Simulation summary

Compound; Space group; Case; Method; Remark; Defect formation energy [eV]
ZrTiC2; R-3m, no. 166; Ti_Zr^0 center, 28-atom host supercell, chemical potentials taken from the elemental phases; revPBE; doubtful: it includes the strain energy of another functional's geometry; -0.11
InGa5P2As4; P3m1, no. 156; V_Ga^0 center (site 3 of 5), 36-atom host supercell, chemical potentials taken from the elemental phases; DFT (PBE); doubtful: it includes the strain energy of another functional's geometry; 1.15
ε-HfH2; I4/mmm; neutral H interstitial, 48-atom cell, H-rich; PET-OMAD-S (machine-learned potential); -; 0.26
BaPbHf2O6; Pmm2, no. 25; V_Hf^0 center, 30-atom host supercell, chemical potentials taken from the elemental phases; SevenNet-0+D3(BJ) (machine-learned potential); -; 14.55
Hf2ZrNb2S10; P1; neutral S vacancy (site 4 of 10), 30-atom cell, from the pure elements; DFT (PBEsol); doubtful: it includes the strain energy of another functional's geometry; 2.50
Mg2Zn3S4Se; Cm; neutral Mg vacancy (next to 3 S and 1 Se), 30-atom cell, from the pure elements; r²SCAN+D4; doubtful: it includes the strain energy of another functional's geometry; 6.16
CdZn5Te6; P1, no. 1; V_Te^0 center (site 3 of 6), 24-atom host supercell, chemical potentials taken from the elemental phases; r²SCAN+SOC; doubtful: it includes the strain energy of another functional's geometry; 3.42
W4SeS7; -; V_S^0 center (site 1 of 3) in a sheet, 36-atom host supercell, chemical potentials taken from the elemental phases; r2SCAN meta-GGA; -; 3.12